DFT results

Compound	System	Functional	Remark	Energy relative to the polar form [meV per 5-atom cell]
2D α-In2Se3-like AlInSe2Te with the bottom-to-top atomic sequence Se-Al-Te-In-Se	ref. polar phase with the 4-coordinated metal on the bottom, AbCaB stacking with both metals 6-coordinated and the central anion centred, fully relaxed lattice	r²SCAN	not checked against measurements	67.32